Calculated properties

compound, space group, method, remark, result
LaY₃Pd₂, "Pmc2₁, No. 26", r²SCAN, -, "electrons per atom (filled shells, La 5d) 2.3; band centre from the Fermi level (filled shells, La 5d) -1.56 eV; electrons per atom (filled shells, La 4f) 0.1; band centre from the Fermi level (filled shells, La 4f) -1.80 eV; electrons per atom (filled shells, Y 4d) 2.0; band centre from the Fermi level (filled shells, Y 4d) -1.55 eV"
NaLaScNbO₆, "C2/m, No. 12", r²SCAN, -, volume 12.8 Å³ per atom
MnRhCu2, P4/mmm, r²SCAN, -, field gradient Vzz (Cu) 4.19 ×10²¹ V/m²; field gradient's asymmetry (Cu) 0.08; quadrupole coupling size (Cu) 22.3 MHz; highest NQR line (Cu) 11.2 MHz
C₁₂H₂₀CoN₂O₁₂, "P1̄, No. 2", r2SCAN+U+rVV10, -, electron mass (at 21° from [101]) 2.5 m_e; electron mass (at 18° from [10−1]) 4.3 m_e; electron mass (at 9° from the normal to the ac plane) 15 m_e
TlSrMnBr₅, "C2/c, No. 15", r2SCAN+U+rVV10, -, field gradient Vzz (Tl) 14.5 ×10²¹ V/m²; field gradient's asymmetry (Tl) 0.30; field gradient Vzz (Sr) -5.15 ×10²¹ V/m²; field gradient's asymmetry (Sr) 0.08; quadrupole coupling size (Sr) 37.9 MHz; highest NQR line (Sr) 6.32 MHz
BaGeP, "P2₁/m, No. 11", r2SCAN+rVV10, -, interband ε2 (0.5 eV) 5.5; interband ε2 (0.75 eV) 4.0; interband ε2 (1 eV) 4.3; interband ε2 (1.25 eV) 7.6; interband ε2 (1.5 eV) 7.4; interband ε2 (2 eV) 6.3
BaLaIn₆, "Pmm2, No. 25", r²SCAN, -, width of hyperbolic range 0.00 eV; mean interband ε2 from 800 to 2500 nm 46
Ti₂Ni₃In₂, "R3̄m, No. 166", r²SCAN, -, shear modulus 54.5 GPa; Young's modulus 142 GPa; Poisson ratio 0.31; density 7.59 g/cm³; hydrostatic bulk modulus 123 GPa; universal anisotropy index 0.08
ZrPO4, Cm, r2SCAN shifted to the HSE06 gap, -, onset of direct absorption at 1 per μm 4.83 eV; computed onset above band gap 0.09 eV; onset of direct absorption at 10 per μm 5.22 eV; direct absorption at 589 nm 0.00 per μm; efficiency of an ideal solar cell 0.5 μm thick by direct absorption 0.0 %
alpha-La₃Al₁₁, -, r²SCAN, -, resistivity times mean free path along worst axis 28.1 ×10⁻¹⁶ Ω m²
Sr₃LaSe₄, "Cmmm, No. 65", r2SCAN+rVV10, "metallic, and in good metals electrons carry most of the heat", bulk over shear modulus 1.62; longitudinal sound speed 4.40 km/s; transverse sound speed 2.56 km/s; mean sound speed 2.84 km/s; Debye temperature 273 K; minimum lattice thermal conductivity 0.55 W/(m K)
Ac₂Ge₂O₇, "P1, No. 1", r²SCAN, -, nearest neighbours (Ge–O) 1.71 Å; nearest neighbours (Ac–O) 2.46 Å